DFT results

| Formula | System | Theory | ECN of Zr | Mean bond length at Zr sites [angstrom] | ECN of O | Mean bond length at O sites [angstrom] | ECN of S | Mean bond length at S sites [angstrom] |
|---|---|---|---|---|---|---|---|---|
| sulfur-substituted monoclinic ZrO2, space group P21/c, with S on 1.56% of anion sites | Zr32O63S supercell, cell shape and volume relaxed to zero stress | r2SCAN+rVV10 | 6.7 | 2.148 | 3.4 | 2.146 | 3.4 | 2.486 |